We ran transition-state theory on RPBE//r2SCAN+rVV10 on the reaction GeH4(g) + Cl* → GeH3* + HCl(g) (exchange with a surface group; the two bonds swap partners) at a surface Ge atom on chlorine-passivated germanium (110) surface (1.36 nm² simulation cell) (remark: not checked against measurements; includes the strain of a crowded layer) and found that its log10 of the rate of crossing the barrier in s⁻¹ (from the gas at 1 Torr, per free site, 300 °C) is -24.9, its log10 of the rate of crossing the barrier in s⁻¹ (from the gas at 1 Torr, per free site, 400 °C) is -20.7 and its log10 of the rate of crossing the barrier in s⁻¹ (from the gas at 1 Torr, per free site, 500 °C) is -17.6.

When the etch step (*O)2SiF2 + CH2F2(g) → (*O)SiF3 + *OCH2F (CH2F2 breaking the Si-O back bond) on (0001)-oriented α-quartz (SiO₂) with 9.7 × 10¹⁴ geminal surface hydroxyls per cm² (lateral cell size: 1.44 nm²) is calculated with transition-state theory on HSE06-D3(BJ)//r2SCAN+rVV10 with a ωB97M-V cluster correction (remark: r2SCAN+rVV10 missed its lab check on barriers; a lower path may exist), the log10 of the rate of crossing the barrier in s⁻¹ (from the gas at 1 Torr, per free site, 25 °C) is -49.1, the log10 of the rate of crossing the barrier in s⁻¹ (from the gas at 1 Torr, per free site, 250 °C) is -27.7, the log10 of the rate of crossing the barrier in s⁻¹ (from the gas at 1 Torr, per free site, 600 °C) is -16.1, the log10 of the rate constant of crossing the barrier in s⁻¹ (from the adsorbed state, 25 °C) is -43.5, the log10 of the rate constant of crossing the barrier in s⁻¹ (from the adsorbed state, 250 °C) is -20.3 and the log10 of the rate constant of crossing the barrier in s⁻¹ (from the adsorbed state, 600 °C) is -7.9.

We ran transition-state theory on HSE06-D3(BJ)//r2SCAN+rVV10 on the reaction H(g) + Cl* → HCl(g) (abstraction by a radical) at a surface Si atom on chlorine-passivated silicon (001) 2×1 surface with one buried Ge atom just under the reaction site (2.36 nm² simulation cell) (remark: r2SCAN+rVV10 missed its lab check on barriers) and found that its log10 of the rate of crossing the barrier in s⁻¹ (from the gas at 1 Torr, per free site, 400 °C) is 3.2, its log10 of the rate of crossing the barrier in s⁻¹ (from the gas at 1 Torr, per free site, 600 °C) is 3.9, its log10 of the rate of crossing the barrier in s⁻¹ (from the gas at 1 Torr, per free site, 800 °C) is 4.3 and its log10 of the rate of crossing the barrier in s⁻¹ (from the gas at 1 Torr, per free site, 1000 °C) is 4.6.

We ran transition-state theory on r2SCAN+rVV10 on the reaction C2H2(g) → C2H2* (addition to dangling bonds; one C atom bonds to the bare site) at a bare C atom at a step's edge on H-covered 4H-SiC(0001) with bilayer steps, apart from the reacting sites (H adsorbed on a neighbouring C atom, 2.62 nm² slab cell) (remark: this method missed its lab check on barriers) and found that its log10 of the rate of crossing the barrier in s⁻¹ (from the gas at 1 Torr, per free site, 1100 °C) is 2.9, its log10 of the rate of crossing the barrier in s⁻¹ (from the gas at 1 Torr, per free site, 1350 °C) is 3.0 and its log10 of the rate of crossing the barrier in s⁻¹ (from the gas at 1 Torr, per free site, 1600 °C) is 3.2.

We ran transition-state theory on r2SCAN+rVV10 on the etch step CF4(g) → CF3 (on 1 O and 1 Sr) + F (on 4 Sr and 1 Ti) (CF4 breaking its C-F bond) on (001)-oriented tetragonal SrTiO₃ with a clean SrO-terminated surface (in-plane supercell area: 1.21 nm2) (remark: not checked against measurements) and found that its log10 of the rate of crossing the barrier in s⁻¹ (from the gas at 1 Torr, per free site, 25 °C) is -18.4, its log10 of the rate of crossing the barrier in s⁻¹ (from the gas at 1 Torr, per free site, 250 °C) is -9.5, its log10 of the rate of crossing the barrier in s⁻¹ (from the gas at 1 Torr, per free site, 600 °C) is -4.5, its log10 of the rate constant of crossing the barrier in s⁻¹ (from the adsorbed state, 25 °C) is -12.6, its log10 of the rate constant of crossing the barrier in s⁻¹ (from the adsorbed state, 250 °C) is -2.0 and its log10 of the rate constant of crossing the barrier in s⁻¹ (from the adsorbed state, 600 °C) is 3.7.

When the reaction O-H* + BCl3 → O-BCl2* + HCl (first ligand exchange) on Si(100)-(2×1), with one OH and one H on each dimer, and every OH on the same side of the row (1.18 nm² cell) is calculated with transition-state theory on HSE06-D3(BJ)//r2SCAN+rVV10 with a CCSD(T) cluster correction (remark: r2SCAN+rVV10 missed its lab check on barriers), the log10 of the rate of crossing the barrier in s⁻¹ (from the gas at 1 Torr, per free site, 200 °C) is 0.3, the log10 of the rate of crossing the barrier in s⁻¹ (from the gas at 1 Torr, per free site, 300 °C) is 0.4, the log10 of the rate of crossing the barrier in s⁻¹ (from the gas at 1 Torr, per free site, 400 °C) is 0.5, the log10 of the rate constant of crossing the barrier in s⁻¹ (from the adsorbed state, 100 °C) is -1.4, the log10 of the rate constant of crossing the barrier in s⁻¹ (from the adsorbed state, 200 °C) is 1.7 and the log10 of the rate constant of crossing the barrier in s⁻¹ (from the adsorbed state, 300 °C) is 3.7.

When the etch step (*N)2(*NH)SiF + H2O(g) → (*N)(*NH)SiF(OH) + *NH (H2O breaking the Si-N back bond (to *N)) on β-Si₃N₄ (0001) slab with 6.0 surface NH₂ and 6.0 surface NH per square nanometer (in-plane supercell area: 1.50 nm2) is calculated with transition-state theory on ωB97M-V//r2SCAN+rVV10 (remark: r2SCAN+rVV10 missed its lab check on barriers; a lower path may exist), the log10 of the rate of crossing the barrier in s⁻¹ (from the gas at 1 Torr, per free site, 25 °C) is -36.2, the log10 of the rate of crossing the barrier in s⁻¹ (from the gas at 1 Torr, per free site, 250 °C) is -20.0, the log10 of the rate of crossing the barrier in s⁻¹ (from the gas at 1 Torr, per free site, 600 °C) is -11.2, the log10 of the rate constant of crossing the barrier in s⁻¹ (from the adsorbed state, 25 °C) is -32.8, the log10 of the rate constant of crossing the barrier in s⁻¹ (from the adsorbed state, 250 °C) is -14.0 and the log10 of the rate constant of crossing the barrier in s⁻¹ (from the adsorbed state, 600 °C) is -4.0.

We ran transition-state theory on HSE06-D3(BJ)//r2SCAN+rVV10 on the reaction C2H4(g) → C2H4* (addition to dangling bonds; one C atom bonds to the bare site) at a bare C atom on otherwise H-covered diamond(001)-2×1 (H adsorbed on a neighbouring C atom, 1.01 nm² slab cell) (remark: r2SCAN+rVV10 missed its lab check on barriers) and found that its log10 of the rate of crossing the barrier in s⁻¹ (from the gas at 1 Torr, per free site, 700 °C) is 2.3, its log10 of the rate of crossing the barrier in s⁻¹ (from the gas at 1 Torr, per free site, 900 °C) is 2.4 and its log10 of the rate of crossing the barrier in s⁻¹ (from the gas at 1 Torr, per free site, 1100 °C) is 2.5.